Computed values

LDA run on Ga2AlAs3 in Pm, neutral v_{Al} center (site 2 of 2), periodic cell with 24 atoms finished: calculated maximum bandgap in the neighbourhood of the Fermi energy = 0.255 eV, calculated energy gap between occupied and unoccupied states = 0.000 eV
PBE+D3(BJ) run on VSn2S6 in C2/m finished: average layer spacing d_avg = 5.545 angstrom
r2SCAN run on Al2Se3 (aluminum selenide) in Cc, (0 1 0)-oriented surface, 13.4-Å-thick slab finished: surface energy per unit area = 0.47 J m⁻²
PBE run on L10 NiFe finished: mean density of states in a window of roughly ±0.2 eV centred on EF = 0.592 states/eV per atom, ⟨vF⟩ = 4.911 10⁵ m/s, spin polarisation in the vicinity of the Fermi level = -41.61 %, largest single-site spin moment (m_max) = 2.581 μB [experiment: Fe0.5Ni0.5 (alloy, Fm-3m): ordered moment 2.6 μB (for Fe, neutron diffraction and magnetometry)]
PBE run on TiReSi in P-62m, (10-10)-oriented surface, 19.5-Å-thick slab finished: electron work function = 4.26 eV
WC run on TiVO4 in Cmcm (remark: doubtful: it includes the strain energy of another functional's geometry) finished: ΔEf = -2.61 eV per atom
PBEsol run on Y2Sc2InN5 in I4mm, (1 1 0)-oriented surface, 9.4-Å-thick slab finished: avg. NN distance rNN = 2.225 angstrom, separation of the film's two opposite outermost atomic planes = 7.149 angstrom, minimum atomic pair distance r_min = 2.128 angstrom
EAM (force field) run on bcc Fe in Im-3m, (111) surface, 6.4 Å film finished: surface energy per unit area = 2.65 J m⁻² [experiment: Fe (δ, Im-3m): mean surface energy 2.08 J/m² (solid at melting point)]
PW91 run on Cd2ZnTe3 in P3m1, (11-20)-oriented surface, 9.2-Å-thick slab finished: calculated lowest direct bandgap = 1.435 eV
PBEsol run on ScInN2 in R-3m finished: bulk modulus B = 196 GPa
RPBE run on Fe3CoB4 in Amm2, neutral C_{i} center, 24-atom supercell, elemental reference states (remark: doubtful: it includes the strain energy of another functional's geometry) finished: defect formation energy = 3.66 eV
PBEsol run on Hf4CN3 in C2/m, (0 1 0)-oriented surface, 8.0-Å-thick slab finished: surface energy per unit area = 3.30 J m⁻²